{"formula": "CuRu2Nb", "sg": "P4/mmm, No. 123", "case": "99Ru Mössbauer spectrum", "xc": "DFT-r2SCAN", "isomer shift against Ru metal (Ru) [mm/s]": -0.08, "quadrupole coupling (Ru) [mm/s]": -0.37, "field gradient Vzz (Ru) [×10²¹ V/m²]": -4.72, "field gradient's asymmetry (Ru)": 0.84}
{"formula": "La8RuAl2", "sg": "C2/m", "case": "99Ru Mössbauer spectrum", "xc": "DFT-r2SCAN", "isomer shift against Ru metal (Ru) [mm/s]": 0.14, "quadrupole coupling (Ru) [mm/s]": 0.82, "field gradient Vzz (Ru) [×10²¹ V/m²]": 10.6, "field gradient's asymmetry (Ru)": 0.16}
{"formula": "AlTiRu2", "sg": "P4/mmm, No. 123", "case": "99Ru Mössbauer spectrum", "xc": "DFT-r2SCAN", "isomer shift against Ru metal (Ru) [mm/s]": -0.20, "quadrupole coupling (Ru) [mm/s]": -0.17, "field gradient Vzz (Ru) [×10²¹ V/m²]": -2.21, "field gradient's asymmetry (Ru)": 0.00}
{"formula": "ZnRuNiNb", "sg": "I-4m2, No. 119", "case": "99Ru Mössbauer spectrum", "xc": "DFT-r2SCAN", "isomer shift against Ru metal (Ru) [mm/s]": -0.13, "quadrupole coupling (Ru) [mm/s]": 0.12, "field gradient Vzz (Ru) [×10²¹ V/m²]": 1.57, "field gradient's asymmetry (Ru)": 0.00}